Simulation summary

DFT (r2SCAN) gives Fe_Cu in monoclinic Cu2Au4Ba3 in C2/m (site fraction 1/6) a lattice constant a of 11.91 Å, a lattice constant b of 4.636 Å, a lattice constant c of 9.204 Å, a mean distance from the doped site to its 3 nearest neighbours of 2.592 Å and a change in volume per atom of 0.654 %.

HSEsol gives tetragonal Ag2PdY3(110) surface in P4/mmm (film thickness 10.0 Å) a density of states within about 0.2 eV of the Fermi level of 0.666 states/eV per atom.

PET-MAD-S 1.6 (machine-learned potential) gives the (10-10) surface of Hf2AlC MAX phase in P63/mmc (14.0 Å film) a surface energy of 2.69 J/m².

DFT (r2SCAN) predicts that hexagonal InNiY(10-10) surface in P-62m (film thickness 12.7 Å) has a surface energy of 1.50 J/m².